Relaxed structures from a DFT study of the reaction O-ZnEt* + H2O → O-Zn(OH)* + C2H6 (co-reactant's ligand exchange; following O-H* + ZnEt2 → O-ZnEt* + C2H6; the grafted Zn is bonded to one O and two OH of the surface) on hydroxylated α-Al2O3(0001), with 15.3 bridging OH per nm²

They can include metastable forms, forms that only their symmetry keeps from distorting, and reference structures, such as a clean host or a free molecule. Many lattices were held, and may come from another functional. Learned potentials proposed many of the starting structures, and made any amorphous part.

A slab (49 Al, 2 C, 25 H, 84 O and 1 Zn atoms), relaxed in r2SCAN+rVV10 with the first 35 atoms held:
161
Lattice="12.5758 0 0 -6.2879 10.891 0 0 0 25" pbc="T T F"
Al 0.001 0 6
Al 8.085 1.556 6
Al 3.594 3.112 6
Al -0.897 4.668 6
Al 7.187 6.224 6
Al 2.696 7.78 6
Al -1.796 9.335 6
O 11.002 0.59 6.137
O 1.299 1.069 6.137
O 3.871 1.453 6.137
O 6.511 2.146 6.137
O 9.383 2.625 6.137
O -0.621 3.009 6.137
O 2.019 3.702 6.137
O 4.892 4.181 6.137
O 7.464 4.565 6.137
O -2.472 5.258 6.137
O 0.401 5.737 6.137
O 2.972 6.121 6.137
O 5.612 6.814 6.137
O -4.091 7.293 6.137
O -1.519 7.677 6.137
O 1.121 8.369 6.137
O 3.994 8.848 6.137
O 6.565 9.233 6.137
O -3.37 9.925 6.137
O -0.498 10.404 6.137
O 2.074 10.789 6.137
Al 5.391 1.038 7.002
Al 0.899 2.594 7.002
Al 8.984 4.149 7.002
Al 4.492 5.705 7.002
Al 0.001 7.261 7.002
Al -4.491 8.817 7.002
Al 3.594 10.373 7.002
Al 2.695 0.517 7.279
Al 10.779 2.074 7.28
Al 6.29 3.63 7.277
Al 1.796 5.19 7.278
Al -2.693 6.743 7.278
Al 5.389 8.298 7.278
Al 0.9 9.854 7.279
O 4.272 0.071 8.282
O 6.785 0.56 8.277
O 9.6 0.932 8.277
O -0.215 1.621 8.281
O 2.295 2.115 8.282
O 5.105 2.487 8.279
O 7.871 3.176 8.279
O 10.385 3.668 8.279
O 0.615 4.04 8.278
O 3.378 4.732 8.274
O 5.892 5.224 8.275
O 8.704 5.597 8.277
O -1.117 6.292 8.274
O 1.398 6.784 8.274
O 4.213 7.156 8.273
O 6.974 7.843 8.279
O -3.095 8.34 8.275
O -0.287 8.715 8.272
O 2.482 9.404 8.276
O 4.991 9.893 8.275
O -4.776 10.268 8.279
Al 3.594 3.116 9.14
Al -0.899 4.671 9.15
Al 7.194 6.218 9.15
Al 6.285 10.886 9.146
Al 8.088 1.552 9.151
Al 2.699 7.784 9.161
Al -1.796 9.334 9.151
Al 5.386 1.04 9.608
Al 0.895 2.593 9.603
Al 8.987 4.145 9.61
Al 4.499 5.71 9.595
Al -0.002 7.272 9.604
Al -4.494 8.809 9.607
Al 3.586 10.365 9.611
O 0.203 5.62 10.435
O 2.985 6.35 10.43
O 1.305 8.272 10.443
O 8.357 0.126 10.458
O 11.184 0.47 10.466
O 1.102 0.962 10.471
O 3.855 1.686 10.468
O 6.692 2.037 10.465
O 9.201 2.517 10.468
O -0.609 3.216 10.482
O 2.197 3.606 10.474
O 4.708 4.076 10.457
O 7.467 4.785 10.46
O -2.278 5.132 10.467
O 5.806 6.692 10.459
O 8.308 7.182 10.464
O -1.522 7.906 10.455
O 3.801 8.739 10.467
O 6.556 9.444 10.456
O -3.19 9.812 10.463
O -0.694 10.304 10.464
Al 1.795 5.262 11.336
Al 2.682 0.514 11.367
Al 10.784 2.062 11.395
Al 6.296 3.627 11.387
Al -2.67 6.734 11.385
Al 5.375 8.27 11.383
Al 0.898 9.854 11.383
Al 8.064 1.574 11.72
Al 3.585 3.146 11.694
Al -0.89 4.668 11.725
Al 7.181 6.237 11.715
Al -1.823 9.367 11.725
Al 6.243 10.858 11.71
Al 2.635 7.78 11.762
O -4.768 10.443 12.545
O 4.035 0.016 12.615
O 6.928 0.452 12.595
H 4.797 0.623 12.649
O 9.603 1.098 12.565
O 2.379 2.07 12.61
O 5.097 2.659 12.571
O 7.662 3.096 12.623
O -2.002 3.538 12.618
H 8.41 3.719 12.647
O 3.207 4.672 12.612
O 6.048 5.107 12.601
H 3.961 5.295 12.612
O 8.726 5.761 12.563
O -1.282 6.204 12.603
O 1.533 6.648 12.557
H -0.494 6.785 12.607
O 4.215 7.298 12.552
O 6.768 7.752 12.619
O -2.928 8.217 12.615
H 7.524 8.364 12.632
O -0.281 8.9 12.553
O 2.261 9.328 12.626
O 5.126 9.738 12.602
H 3.022 9.935 12.643
O -0.452 1.459 12.664
H 0.397 1.91 12.739
H 1.08 3.419 12.703
O 0.675 4.298 12.652
H 7.295 0.162 13.435
H 6.427 4.827 13.439
H -2.505 7.922 13.427
H 5.498 9.462 13.443
H 9.767 1.346 13.475
H 2.75 1.78 13.451
H 5.243 2.939 13.476
H -1.621 3.285 13.464
H 8.886 6.02 13.471
H 4.376 7.52 13.47
H -0.061 9.051 13.472
H -4.555 10.557 13.47
Zn 1.793 5.616 14.081
H 3.42 3.36 15.332
H 4.336 4.836 15.573
C 2.183 5.075 15.894
C 3.482 4.262 15.952
H 1.353 4.478 16.29
H 2.263 5.946 16.553
H 3.735 3.939 16.969

A slab (49 Al, 2 C, 25 H, 84 O and 1 Zn atoms), relaxed in r2SCAN+rVV10 with the first 35 atoms held:
161
Lattice="12.5758 0 0 -6.2879 10.891 0 0 0 25" pbc="T T F"
Al 0.001 0 6
Al 8.085 1.556 6
Al 3.594 3.112 6
Al -0.897 4.668 6
Al 7.187 6.224 6
Al 2.696 7.78 6
Al -1.796 9.335 6
O 11.002 0.59 6.137
O 1.299 1.069 6.137
O 3.871 1.453 6.137
O 6.511 2.146 6.137
O 9.383 2.625 6.137
O -0.621 3.009 6.137
O 2.019 3.702 6.137
O 4.892 4.181 6.137
O 7.464 4.565 6.137
O -2.472 5.258 6.137
O 0.401 5.737 6.137
O 2.972 6.121 6.137
O 5.612 6.814 6.137
O -4.091 7.293 6.137
O -1.519 7.677 6.137
O 1.121 8.369 6.137
O 3.994 8.848 6.137
O 6.565 9.233 6.137
O -3.37 9.925 6.137
O -0.498 10.404 6.137
O 2.074 10.789 6.137
Al 5.391 1.038 7.002
Al 0.899 2.594 7.002
Al 8.984 4.149 7.002
Al 4.492 5.705 7.002
Al 0.001 7.261 7.002
Al -4.491 8.817 7.002
Al 3.594 10.373 7.002
Al 2.695 0.517 7.279
Al 10.779 2.074 7.279
Al 6.29 3.63 7.278
Al 1.796 5.19 7.277
Al -2.693 6.743 7.278
Al 5.389 8.297 7.279
Al 0.9 9.854 7.279
O 4.272 0.071 8.283
O 6.785 0.56 8.277
O 9.6 0.932 8.277
O -0.215 1.621 8.28
O 2.294 2.116 8.283
O 5.105 2.488 8.28
O 7.871 3.176 8.279
O 10.384 3.667 8.279
O 0.615 4.04 8.278
O 3.378 4.732 8.275
O 5.892 5.224 8.276
O 8.703 5.597 8.277
O -1.117 6.292 8.273
O 1.398 6.784 8.273
O 4.213 7.156 8.272
O 6.974 7.843 8.279
O -3.095 8.34 8.276
O -0.287 8.715 8.273
O 2.482 9.404 8.275
O 4.991 9.893 8.275
O -4.775 10.268 8.279
Al 3.593 3.116 9.143
Al -0.899 4.672 9.147
Al 6.285 10.886 9.146
Al 8.087 1.552 9.15
Al 7.194 6.218 9.15
Al 2.699 7.783 9.161
Al -1.796 9.334 9.152
Al 5.385 1.04 9.608
Al 0.895 2.594 9.604
Al 8.987 4.145 9.609
Al 4.499 5.711 9.596
Al -0.002 7.271 9.604
Al -4.494 8.809 9.607
Al 3.586 10.364 9.61
O 0.201 5.62 10.433
O 2.986 6.349 10.431
O 1.306 8.271 10.442
O 8.357 0.125 10.457
O 11.184 0.469 10.466
O 1.102 0.963 10.472
O 3.854 1.687 10.469
O 6.692 2.036 10.464
O 9.201 2.517 10.468
O -0.611 3.215 10.479
O 2.197 3.608 10.477
O 4.706 4.079 10.462
O 7.467 4.784 10.459
O -2.279 5.132 10.465
O 5.807 6.692 10.459
O 8.309 7.181 10.464
O -1.522 7.906 10.455
O 3.802 8.739 10.467
O 6.557 9.444 10.457
O -3.191 9.813 10.463
O -0.694 10.305 10.465
Al 1.794 5.262 11.337
Al 2.682 0.516 11.368
Al 10.782 2.061 11.394
Al 6.297 3.628 11.385
Al -2.671 6.734 11.384
Al 5.376 8.269 11.384
Al 0.899 9.852 11.382
Al 8.062 1.572 11.719
Al 3.585 3.151 11.7
Al -0.895 4.667 11.719
Al 7.182 6.237 11.717
Al -1.823 9.367 11.725
Al 6.244 10.858 11.711
Al 2.639 7.779 11.761
O -4.768 10.446 12.548
O 4.036 0.016 12.615
O 6.929 0.45 12.596
H 4.798 0.622 12.646
O 9.603 1.095 12.562
O 2.378 2.071 12.61
O 5.1 2.655 12.567
O 7.662 3.094 12.623
O -2.007 3.538 12.616
H 8.412 3.715 12.646
O 0.666 4.293 12.641
O 3.196 4.667 12.634
O 6.051 5.106 12.602
H 3.939 5.302 12.638
O 8.728 5.759 12.56
O -1.282 6.202 12.603
O 1.538 6.647 12.551
H -0.5 6.79 12.601
O 4.217 7.297 12.552
O 6.769 7.752 12.62
O -2.93 8.217 12.613
H 7.527 8.362 12.635
O -0.281 8.897 12.552
O 2.262 9.327 12.625
O 5.127 9.738 12.602
H 3.022 9.934 12.642
O -0.455 1.459 12.664
H 0.392 1.912 12.742
H 1.079 3.417 12.698
H 7.301 0.157 13.432
H 6.436 4.827 13.438
H -2.516 7.925 13.431
H 5.502 9.46 13.442
H 9.77 1.332 13.474
H 2.745 1.786 13.454
H 5.267 2.92 13.472
H -1.625 3.286 13.462
H 8.904 5.997 13.472
H 4.374 7.518 13.471
H -0.061 9.05 13.471
H -4.559 10.575 13.473
Zn 1.689 5.616 14.086
H -0.549 4.648 15.889
C 1.59 5.111 15.946
H 1.939 4.073 16.028
C 0.162 5.222 16.493
H -0.19 6.259 16.486
H 2.274 5.704 16.563
H 0.075 4.86 17.526

A slab (49 Al, 2 C, 25 H, 84 O and 1 Zn atoms), relaxed in r2SCAN+rVV10 with the first 35 atoms held:
161
Lattice="12.5758 0 0 -6.2879 10.891 0 0 0 25" pbc="T T F"
Al 0.001 0 6
Al 8.085 1.556 6
Al 3.594 3.112 6
Al -0.897 4.668 6
Al 7.187 6.224 6
Al 2.696 7.78 6
Al -1.796 9.335 6
O 11.002 0.59 6.137
O 1.299 1.069 6.137
O 3.871 1.453 6.137
O 6.511 2.146 6.137
O 9.383 2.625 6.137
O -0.621 3.009 6.137
O 2.019 3.702 6.137
O 4.892 4.181 6.137
O 7.464 4.565 6.137
O -2.472 5.258 6.137
O 0.401 5.737 6.137
O 2.972 6.121 6.137
O 5.612 6.814 6.137
O -4.091 7.293 6.137
O -1.519 7.677 6.137
O 1.121 8.369 6.137
O 3.994 8.848 6.137
O 6.565 9.233 6.137
O -3.37 9.925 6.137
O -0.498 10.404 6.137
O 2.074 10.788 6.137
Al 5.39 1.038 7.002
Al 0.899 2.594 7.002
Al 8.984 4.149 7.002
Al 4.492 5.705 7.002
Al 0.001 7.261 7.002
Al -4.49 8.817 7.002
Al 3.594 10.373 7.002
Al 2.695 0.517 7.279
Al 10.779 2.074 7.28
Al 6.291 3.631 7.278
Al 1.796 5.191 7.278
Al -2.693 6.743 7.278
Al 5.389 8.298 7.279
Al 0.899 9.854 7.279
O 4.272 0.07 8.283
O 6.785 0.56 8.278
O 9.6 0.932 8.278
O -0.215 1.621 8.281
O 2.294 2.115 8.282
O 5.105 2.487 8.279
O 7.871 3.176 8.28
O 10.385 3.668 8.279
O 0.614 4.04 8.279
O 3.378 4.732 8.275
O 5.892 5.224 8.275
O 8.704 5.597 8.277
O -1.117 6.292 8.274
O 1.398 6.784 8.274
O 4.213 7.156 8.273
O 6.973 7.843 8.28
O -3.095 8.34 8.276
O -0.287 8.715 8.273
O 2.482 9.404 8.276
O 4.991 9.893 8.275
O -4.776 10.268 8.279
Al 3.594 3.115 9.14
Al -0.899 4.671 9.149
Al 6.285 10.886 9.147
Al 8.088 1.552 9.152
Al 7.194 6.218 9.15
Al 2.699 7.784 9.162
Al -1.797 9.334 9.152
Al 5.386 1.039 9.608
Al 0.895 2.593 9.603
Al 8.987 4.145 9.611
Al 4.499 5.71 9.596
Al -0.002 7.272 9.605
Al -4.494 8.809 9.607
Al 3.586 10.365 9.611
O 0.202 5.621 10.435
O 2.985 6.35 10.431
O 1.305 8.271 10.444
O 8.357 0.125 10.458
O 11.184 0.47 10.467
O 1.102 0.962 10.472
O 3.855 1.686 10.468
O 6.692 2.037 10.465
O 9.201 2.517 10.469
O -0.609 3.216 10.482
O 2.197 3.606 10.474
O 4.708 4.076 10.457
O 7.467 4.785 10.46
O -2.279 5.132 10.467
O 5.806 6.692 10.46
O 8.308 7.182 10.465
O -1.522 7.905 10.456
O 3.801 8.739 10.467
O 6.557 9.444 10.458
O -3.191 9.812 10.464
O -0.695 10.304 10.464
Al 1.795 5.262 11.335
Al 2.682 0.514 11.367
Al 10.783 2.062 11.396
Al 6.296 3.627 11.387
Al -2.67 6.734 11.385
Al 5.374 8.27 11.384
Al 0.898 9.854 11.383
Al 8.063 1.573 11.721
Al 3.586 3.146 11.694
Al -0.891 4.668 11.724
Al 7.181 6.237 11.716
Al -1.823 9.366 11.726
Al 6.244 10.858 11.711
Al 2.635 7.779 11.763
O -4.768 10.445 12.549
O 4.036 0.016 12.616
O 6.927 0.452 12.595
H 4.798 0.622 12.648
O 9.603 1.098 12.565
O 2.38 2.07 12.61
O 5.097 2.658 12.571
O 7.662 3.096 12.624
O -2.003 3.538 12.618
H 8.41 3.719 12.647
O 0.675 4.295 12.648
O 3.207 4.671 12.612
O 6.048 5.107 12.602
H 3.96 5.295 12.613
O 8.726 5.761 12.564
O -1.281 6.203 12.603
O 1.533 6.647 12.559
H -0.493 6.784 12.606
O 4.215 7.298 12.553
O 6.767 7.752 12.62
O -2.928 8.216 12.616
H 7.523 8.364 12.635
O -0.28 8.9 12.552
O 2.261 9.328 12.626
O 5.126 9.738 12.603
H 3.022 9.934 12.644
O -0.453 1.458 12.665
H 0.394 1.911 12.743
H 1.08 3.416 12.697
H 7.292 0.162 13.435
H 6.429 4.826 13.439
H -2.506 7.922 13.429
H 5.498 9.461 13.444
H 9.767 1.343 13.476
H 2.752 1.782 13.45
H 5.244 2.934 13.477
H -1.624 3.285 13.464
H 8.886 6.02 13.472
H 4.376 7.518 13.472
H -0.054 9.039 13.472
H -4.558 10.578 13.473
Zn 1.781 5.605 14.078
H 3.296 3.266 15.315
H 4.268 4.694 15.623
C 2.12 5.02 15.889
C 3.38 4.148 15.961
H 1.255 4.453 16.253
H 2.222 5.874 16.568
H 3.587 3.787 16.976

A slab (49 Al, 2 C, 25 H, 84 O and 1 Zn atoms), relaxed in r2SCAN+rVV10 with the first 35 atoms held:
161
Lattice="12.5758 0 0 -6.2879 10.891 0 0 0 25" pbc="T T F"
Al 0.001 0 6
Al 8.085 1.556 6
Al 3.594 3.112 6
Al -0.897 4.668 6
Al 7.187 6.224 6
Al 2.696 7.78 6
Al -1.796 9.335 6
O 11.002 0.59 6.137
O 1.299 1.069 6.137
O 3.871 1.453 6.137
O 6.511 2.146 6.137
O 9.383 2.625 6.137
O -0.621 3.009 6.137
O 2.019 3.702 6.137
O 4.892 4.181 6.137
O 7.464 4.565 6.137
O -2.472 5.258 6.137
O 0.401 5.737 6.137
O 2.972 6.121 6.137
O 5.612 6.814 6.137
O -4.091 7.293 6.137
O -1.519 7.677 6.137
O 1.121 8.369 6.137
O 3.994 8.848 6.137
O 6.565 9.233 6.137
O -3.37 9.925 6.137
O -0.498 10.404 6.137
O 2.074 10.789 6.137
Al 5.391 1.038 7.002
Al 0.899 2.594 7.002
Al 8.984 4.149 7.002
Al 4.492 5.705 7.002
Al 0.001 7.261 7.002
Al -4.491 8.817 7.002
Al 3.594 10.373 7.002
Al 2.695 0.517 7.279
Al 10.779 2.074 7.279
Al 6.29 3.63 7.277
Al 1.796 5.19 7.278
Al -2.693 6.743 7.278
Al 5.389 8.298 7.278
Al 0.899 9.854 7.279
O 4.272 0.07 8.282
O 6.785 0.56 8.277
O 9.6 0.932 8.277
O -0.215 1.621 8.28
O 2.294 2.115 8.282
O 5.105 2.488 8.28
O 7.871 3.176 8.279
O 10.384 3.668 8.279
O 0.615 4.04 8.278
O 3.378 4.732 8.274
O 5.892 5.224 8.275
O 8.704 5.597 8.277
O -1.117 6.292 8.274
O 1.398 6.784 8.274
O 4.213 7.156 8.273
O 6.973 7.843 8.279
O -3.095 8.34 8.276
O -0.287 8.715 8.273
O 2.482 9.404 8.276
O 4.991 9.893 8.275
O -4.776 10.268 8.279
Al 3.593 3.116 9.141
Al -0.898 4.671 9.148
Al 7.194 6.219 9.149
Al 6.285 10.887 9.147
Al 8.087 1.552 9.151
Al 2.699 7.784 9.162
Al -1.797 9.334 9.152
Al 5.385 1.04 9.608
Al 0.895 2.593 9.603
Al 8.987 4.145 9.609
Al 4.498 5.71 9.596
Al -0.002 7.271 9.604
Al -4.494 8.81 9.607
Al 3.586 10.364 9.611
O 0.202 5.621 10.435
O 2.985 6.349 10.433
O 1.305 8.27 10.445
O 8.357 0.124 10.458
O 11.184 0.469 10.466
O 1.101 0.962 10.471
O 3.854 1.686 10.468
O 6.692 2.036 10.464
O 9.201 2.517 10.468
O -0.611 3.215 10.479
O 2.197 3.608 10.473
O 4.707 4.077 10.459
O 7.468 4.784 10.459
O -2.279 5.132 10.466
O 5.807 6.692 10.459
O 8.308 7.182 10.464
O -1.522 7.905 10.455
O 3.801 8.739 10.467
O 6.557 9.444 10.458
O -3.191 9.812 10.464
O -0.694 10.304 10.464
Al 1.795 5.26 11.337
Al 2.682 0.515 11.37
Al 10.783 2.061 11.394
Al 6.297 3.628 11.384
Al -2.671 6.734 11.384
Al 5.375 8.269 11.384
Al 0.898 9.853 11.383
Al 8.063 1.573 11.719
Al 3.586 3.148 11.696
Al -0.894 4.667 11.72
Al 7.181 6.237 11.715
Al -1.823 9.367 11.726
Al 6.244 10.858 11.711
Al 2.636 7.778 11.764
O 4.035 0.015 12.616
O 6.929 0.451 12.596
H 4.795 0.624 12.649
O 9.603 1.097 12.564
O 2.373 2.072 12.601
O 5.1 2.654 12.565
O 7.662 3.095 12.623
O -2.005 3.537 12.617
H 8.411 3.717 12.647
O 0.669 4.29 12.641
O 3.2 4.666 12.624
O 6.05 5.105 12.6
H 3.946 5.298 12.627
O 8.726 5.76 12.562
O -1.282 6.202 12.603
O 1.535 6.646 12.561
H -0.498 6.789 12.602
O 4.216 7.296 12.552
O 6.768 7.752 12.62
O -2.928 8.216 12.614
H 7.523 8.365 12.635
O -0.281 8.898 12.553
O 2.261 9.327 12.627
O 5.125 9.738 12.602
H 3.022 9.933 12.644
O -4.769 10.445 12.55
O -0.453 1.46 12.664
H 0.395 1.912 12.734
H 1.083 3.414 12.688
H 7.3 0.158 13.433
H 6.434 4.825 13.436
H -2.509 7.923 13.429
H 5.498 9.462 13.443
H 9.767 1.346 13.475
H 2.715 1.815 13.465
H 5.265 2.914 13.472
H -1.62 3.283 13.46
H 8.886 6.021 13.47
H 4.378 7.513 13.471
H -0.06 9.049 13.471
H -4.56 10.586 13.473
Zn 1.714 5.605 14.085
H 1.406 2.848 15.344
H 3.128 3.226 15.344
C 2.183 3.421 15.865
C 1.859 4.919 15.884
H 0.923 5.091 16.428
H 2.632 5.459 16.443
H 2.275 2.994 16.872

A slab (49 Al, 2 C, 27 H, 85 O and 1 Zn atoms), relaxed in r2SCAN+rVV10 with the first 35 atoms held:
164
Lattice="12.5758 0 0 -6.2879 10.891 0 0 0 25" pbc="T T F"
Al 0.001 0 6
Al 8.085 1.556 6
Al 3.594 3.112 6
Al -0.897 4.668 6
Al 7.187 6.224 6
Al 2.696 7.78 6
Al -1.796 9.335 6
O 11.002 0.59 6.137
O 1.299 1.069 6.137
O 3.871 1.453 6.137
O 6.511 2.146 6.137
O 9.383 2.625 6.137
O -0.621 3.009 6.137
O 2.019 3.702 6.137
O 4.892 4.181 6.137
O 7.464 4.565 6.137
O -2.472 5.258 6.137
O 0.401 5.737 6.137
O 2.972 6.121 6.137
O 5.612 6.814 6.137
O -4.091 7.293 6.137
O -1.519 7.677 6.137
O 1.121 8.369 6.137
O 3.994 8.848 6.137
O 6.565 9.233 6.137
O -3.37 9.925 6.137
O -0.498 10.404 6.137
O 2.074 10.789 6.137
Al 5.391 1.038 7.002
Al 0.899 2.594 7.002
Al 8.984 4.149 7.002
Al 4.492 5.705 7.002
Al 0.001 7.261 7.002
Al -4.491 8.817 7.002
Al 3.594 10.373 7.002
Al 2.696 0.517 7.279
Al 10.78 2.072 7.279
Al 6.29 3.63 7.278
Al 1.796 5.19 7.276
Al -2.694 6.744 7.278
Al 5.39 8.298 7.279
Al 0.898 9.855 7.279
O 4.272 0.074 8.282
O 6.785 0.563 8.275
O 9.602 0.932 8.276
O -0.213 1.619 8.282
O 2.295 2.117 8.283
O 5.105 2.492 8.281
O 7.872 3.177 8.281
O 10.385 3.666 8.278
O 0.614 4.04 8.279
O 3.377 4.733 8.278
O 5.891 5.224 8.277
O 8.703 5.595 8.278
O -1.117 6.291 8.272
O 1.396 6.784 8.273
O 4.211 7.154 8.274
O 6.973 7.842 8.28
O -3.092 8.339 8.276
O -0.289 8.714 8.272
O 2.48 9.405 8.273
O 4.993 9.892 8.273
O -4.773 10.267 8.28
Al 3.593 3.115 9.143
Al -0.901 4.671 9.142
Al 8.089 1.551 9.153
Al 7.194 6.219 9.151
Al 2.695 7.789 9.156
Al -1.797 9.338 9.158
Al 6.288 10.882 9.15
Al 5.387 1.042 9.61
Al 0.897 2.586 9.604
Al 8.985 4.14 9.609
Al 4.495 5.717 9.595
Al -0.004 7.276 9.598
Al -4.487 8.808 9.612
Al 3.589 10.365 9.609
O 8.359 0.132 10.449
O 0.191 5.621 10.433
O 2.969 6.351 10.431
O 1.3 8.277 10.444
O 11.192 0.462 10.465
O 1.112 0.959 10.476
O 3.857 1.697 10.469
O 6.694 2.042 10.462
O 9.204 2.514 10.469
O -0.611 3.207 10.48
O 2.193 3.612 10.477
O 4.704 4.092 10.471
O 7.467 4.785 10.465
O -2.283 5.125 10.465
O 5.807 6.684 10.468
O 8.315 7.178 10.464
O -1.515 7.893 10.46
O 3.806 8.735 10.453
O 6.561 9.44 10.458
O -3.18 9.804 10.465
O -0.693 10.306 10.457
Al 1.773 5.268 11.319
Al 2.7 0.507 11.371
Al 10.785 2.042 11.395
Al 6.295 3.628 11.375
Al -2.664 6.731 11.39
Al 5.375 8.268 11.392
Al 0.901 9.88 11.389
Al 8.069 1.573 11.728
Al 3.58 3.162 11.702
Al -0.913 4.631 11.71
Al 7.192 6.243 11.717
Al 2.648 7.798 11.746
Al -1.786 9.349 11.739
Al 6.257 10.849 11.719
O 4.205 7.295 12.529
O 4.052 0.011 12.601
O 6.913 0.479 12.573
H 4.826 0.601 12.647
O 9.609 1.086 12.556
O 2.386 2.083 12.616
O 5.101 2.687 12.567
O 7.677 3.108 12.619
O -2.017 3.514 12.612
H 8.447 3.706 12.626
O 0.667 4.304 12.64
O 3.18 4.71 12.613
H 3.899 5.371 12.571
O 8.735 5.768 12.571
O -1.285 6.156 12.613
H -0.429 6.619 12.594
O 1.478 6.7 12.558
O 6.769 7.753 12.612
O -2.896 8.205 12.622
H 7.514 8.376 12.641
O -0.246 9.004 12.621
O 2.28 9.343 12.597
O 5.126 9.736 12.595
H 3.046 9.942 12.627
O -4.752 10.446 12.55
O -0.444 1.456 12.663
H 0.407 1.904 12.735
H 1.083 3.429 12.699
O 6.106 5.103 12.677
H 0.187 8.172 12.852
H 7.146 0.101 13.425
H 6.663 4.691 13.352
H 9.778 1.277 13.478
H 2.744 1.801 13.466
H 5.275 2.922 13.479
H -1.655 3.266 13.467
H 8.866 6.06 13.475
H 4.364 7.385 13.481
H -2.481 7.947 13.451
H 5.429 9.444 13.459
H -4.537 10.543 13.477
Zn 1.737 5.623 14.071
H 5.303 5.92 14.265
O 4.936 6.401 15.029
H 1.55 2.88 15.3
H 4.169 5.885 15.309
H 3.226 3.324 15.615
C 2.193 3.488 15.947
C 1.806 4.969 15.889
H 0.797 5.102 16.298
H 2.452 5.559 16.549
H 2.112 3.073 16.958

A slab (49 Al, 2 C, 27 H, 85 O and 1 Zn atoms), relaxed in r2SCAN+rVV10 with the first 35 atoms held:
164
Lattice="12.5758 0 0 -6.2879 10.891 0 0 0 25" pbc="T T F"
Al 0.001 0 6
Al 8.085 1.556 6
Al 3.594 3.112 6
Al -0.897 4.668 6
Al 7.187 6.224 6
Al 2.696 7.78 6
Al -1.796 9.335 6
O 11.002 0.59 6.137
O 1.299 1.069 6.137
O 3.871 1.453 6.137
O 6.511 2.146 6.137
O 9.383 2.625 6.137
O -0.621 3.009 6.137
O 2.019 3.702 6.137
O 4.892 4.181 6.137
O 7.464 4.565 6.137
O -2.472 5.258 6.137
O 0.401 5.737 6.137
O 2.972 6.121 6.137
O 5.612 6.814 6.137
O -4.091 7.293 6.137
O -1.519 7.677 6.137
O 1.121 8.369 6.137
O 3.994 8.848 6.137
O 6.565 9.233 6.137
O -3.37 9.925 6.137
O -0.498 10.404 6.137
O 2.074 10.789 6.137
Al 5.391 1.038 7.002
Al 0.899 2.594 7.002
Al 8.984 4.149 7.002
Al 4.492 5.705 7.002
Al 0.001 7.261 7.002
Al -4.491 8.817 7.002
Al 3.594 10.373 7.002
Al 2.696 0.517 7.279
Al 10.779 2.073 7.279
Al 6.291 3.63 7.278
Al 1.796 5.189 7.276
Al -2.694 6.744 7.278
Al 5.391 8.298 7.279
Al 0.898 9.856 7.28
O 4.272 0.072 8.282
O 6.786 0.562 8.276
O 9.601 0.932 8.277
O -0.213 1.619 8.281
O 2.295 2.117 8.282
O 5.105 2.49 8.279
O 7.872 3.176 8.28
O 10.385 3.665 8.277
O 0.614 4.04 8.278
O 3.376 4.734 8.278
O 5.891 5.224 8.276
O 8.704 5.596 8.277
O -1.116 6.291 8.271
O 1.398 6.785 8.276
O 4.21 7.155 8.274
O 6.975 7.841 8.279
O -3.092 8.338 8.276
O -0.287 8.714 8.274
O 2.481 9.405 8.275
O 4.992 9.891 8.274
O -4.773 10.266 8.278
Al 3.595 3.115 9.142
Al -0.902 4.671 9.14
Al 6.288 10.882 9.147
Al 8.087 1.552 9.157
Al 7.195 6.217 9.15
Al 2.697 7.789 9.157
Al -1.797 9.338 9.159
Al 5.387 1.043 9.612
Al 0.897 2.585 9.602
Al 8.983 4.14 9.61
Al 4.498 5.712 9.596
Al -0.004 7.276 9.598
Al -4.486 8.807 9.61
Al 3.587 10.368 9.61
O 0.195 5.621 10.432
O 2.977 6.356 10.44
O 1.302 8.275 10.449
O 8.36 0.131 10.453
O 11.191 0.463 10.463
O 1.111 0.957 10.472
O 3.853 1.692 10.468
O 6.693 2.043 10.464
O 9.203 2.515 10.469
O -0.609 3.207 10.478
O 2.192 3.61 10.474
O 4.7 4.082 10.463
O 7.466 4.785 10.46
O -2.281 5.125 10.462
O 5.805 6.693 10.459
O 8.313 7.178 10.467
O -1.516 7.892 10.459
O 3.807 8.736 10.459
O 6.563 9.44 10.456
O -3.181 9.802 10.465
O -0.694 10.305 10.459
Al 1.78 5.264 11.309
Al 2.698 0.504 11.372
Al 10.783 2.044 11.398
Al 6.294 3.63 11.393
Al -2.666 6.728 11.388
Al 5.381 8.268 11.383
Al 0.9 9.883 11.394
Al 8.067 1.582 11.734
Al 3.579 3.152 11.699
Al -0.91 4.629 11.707
Al 7.186 6.235 11.716
Al 2.647 7.798 11.748
Al -1.788 9.348 11.74
Al 6.258 10.853 11.711
O 4.047 0.008 12.602
O 6.913 0.478 12.573
O 9.607 1.086 12.561
O 2.376 2.078 12.615
O 5.09 2.677 12.571
O 7.661 3.107 12.625
O -2.01 3.515 12.61
O 0.675 4.3 12.636
O 3.185 4.703 12.607
O 6.041 5.117 12.593
H 3.95 5.315 12.607
O 8.73 5.759 12.568
O -1.282 6.157 12.604
H -0.423 6.618 12.589
O 1.477 6.696 12.567
O 4.205 7.295 12.556
O 6.769 7.749 12.62
O -2.899 8.201 12.62
H 7.518 8.369 12.638
O -0.248 9.005 12.623
O 2.282 9.34 12.605
O 5.133 9.733 12.596
H 3.037 9.952 12.632
O -4.757 10.439 12.55
H 4.817 0.603 12.65
O -0.448 1.449 12.661
H 1.083 3.421 12.69
H 8.405 3.734 12.654
H 0.395 1.903 12.761
H 0.183 8.173 12.862
H 7.138 0.112 13.432
H 6.386 4.847 13.449
H 5.493 9.469 13.446
H 9.783 1.297 13.479
H 2.73 1.813 13.472
H 5.257 2.898 13.489
H -1.663 3.275 13.475
H 8.874 6.025 13.477
H 4.367 7.527 13.472
H -2.489 7.946 13.453
H -4.544 10.57 13.474
Zn 1.789 5.569 14.027
H -1.731 5.259 14.857
H -0.241 3.275 15.266
H 10.635 2.777 15.465
O 2.083 4.939 15.683
C -1.147 3.421 15.862
C -1.565 4.885 15.872
H -0.783 5.505 16.319
H 1.802 5.537 16.38
H -2.481 5.037 16.452
H -0.923 3.059 16.868
